First-principles data

An H atom (of a hydroxyl; nearest O at 0.975 and 2.48 Å; its O has Ga at 1.93 Å (which has 4 O), In at 2.35 Å (6 O)) at interstitial H (charge +1; as a hydroxyl; nearest metals Ga at 2.4 Å, In at 2.6 Å, In at 2.8 Å, Zn at 2.9 Å and Ga at 3.1 Å) in a-InGaZnO4 cooled at a rate of 270 × 10¹² K/s was studied in HSE06 on r2SCAN geometries (remark: such values missed their lab check, which had only other elements; a learned potential made the glass), where its ²H QCC (C_Q) equals 0.275 MHz and its asymmetry parameter of the nuclear quadrupole interaction equals 0.02.